Calculated properties

Crystal & Symmetry & System & Functional & Result \\
\hline
PdNiSn4 & P4/mmm & +1.5% uniaxial strain along [001] & BLYP & near-Fermi-level density of states (DOS, window half-width ≈ 0.2 eV) 0.499 states/eV per atom; ΔE vs. the undeformed cell 1.356 meV/atom; uniaxial normal stress (compression negative) 1.015 GPa \\
MnFe3In4 & P4/mmm & - & SOGGA11 & near-Fermi-level density of states (DOS, window half-width ≈ 0.2 eV) 1.092 states/eV per atom; spin polarization near the Fermi level -62.90 %; largest local spin magnetic moment μ_spin 3.254 μ_B \\